| Formula | Symmetry | Case | Theory | Result |
|---|---|---|---|---|
| NaCuTe | P4/nmm | holes | HSE06 + SOC | peak relaxation-time-normalized power factor at 300 K 6.8 ×10¹⁰ W/(m K² s); peak relaxation-time-normalized power factor at 600 K 23 ×10¹⁰ W/(m K² s); peak relaxation-time-normalized power factor at 900 K 42 ×10¹⁰ W/(m K² s) |
| Zn3TeS2 | Cc | at 600 K | r²SCAN | lattice thermal conductivity κ$_L$ of an individual 100 nm crystallite along the a axis 3.2 W/m-K; b-axis lattice thermal conductivity of a single 100 nm grain 2.8 W/m-K; c-axis κ$_{ph}$ within one 100 nm crystallite 3.1 W/m-K |